rev-vdW-DF2 gives the tantalum molybdenum selenide TaMo2Se6 [Cm] (-0.8% biaxial strain in the (001) plane) a calculated band gap Eg of 0.00 eV. hybrid DFT (HSE06) gives the yttrium aluminum gallium nitride YAlGaN3 [Imm2] a calculated band gap Eg of 2.64 eV. vdW-DF-cx predicts that intermetallic TiMn4Al [F-43m] (-4.5% biaxial strain in the (111) plane) has a calculated band gap Eg of 0.00 eV. DFT-PBEsol predicts that the magnesium cadmium zinc oxide MgCd2Zn2O5 [I-4m2] (+0.8% biaxial strain in the (001) plane) has a calculated band gap Eg of 0.38 eV. evGW@r2SCAN gives the gold chloride AuCl3 [P2_1/c] (+4.5% shear strain between [001] and [010]) a calculated band gap Eg of 3.91 eV. hybrid DFT (HSE06) predicts that the lutetium niobium vanadium oxide Lu2NbVO8 [C2] (at 3 GPa) has a calculated band gap Eg of 4.14 eV. TM gives intermetallic TaMnPtRh [I-4m2] a calculated band gap Eg of 0.00 eV. HSE06+D3(BJ) gives SbOI3 [C2/m] a calculated band gap Eg of 0.00 eV.